Computed values

| compound | space group | system | theory | remark | result |
|---|---|---|---|---|---|
| CaPt3P | I4mm | neutral P interstitial, 25-atom cell, from the pure elements | r2SCAN+SOC | doubtful: it includes the strain energy of another functional's geometry | E_f 2.07 eV |
| Sc5HfZn6 | Cmmm | - | PET-OMat-S (machine-learned potential) | - | heat of formation -0.34 eV/atom |
| AlO4W | C2/m | Pb(Al) defect, substituted fraction x = 1/6 | DFT-PBEsol | - | net magnetic moment of the simulation cell (spin only) 1 μB |
| anti-NiAs-type NNb | - | Sb(Nb) defect, substituted fraction x = 1/18 | DFT (r2SCAN) | - | lattice parameter along the a axis 2.982 angstrom; length of lattice vector c 5.635 angstrom; doped-site bond distance d_avg, averaged over the 6 nearest neighbours 2.378 angstrom; ΔV/V (per-atom volumes) 1.786 % |
| YScIrZn | F-43m | (110) surface, 4.7 Å film | DFT (r2SCAN) | - | electronic density of states near the Fermi level (within about 0.2 eV) 0.982 states/eV per atom |
| CuIn3Ir2Mg3(10-10) | P-62m | film 13.2 angstroms in thickness | DFT (r2SCAN) | - | average nearest-neighbour interatomic distance 2.699 angstrom; film thickness (nucleus to nucleus) 11.74 angstrom; separation of the closest pair of atoms 2.648 angstrom |
| MoAl5 | P6322 | Sn substituting for Al (site 2 of 3), 1 in 30 | DFT-PBEsol | - | electronic density of states near the Fermi level (within about 0.4 eV) 0.204 states/eV per atom |
| CdSTe2Zn2 | C222 | - | DFT (r2SCAN) | - | lattice parameter along the a axis 4.224 angstrom; unit cell dimension b 7.236 angstrom; length of lattice vector c 9.705 angstrom |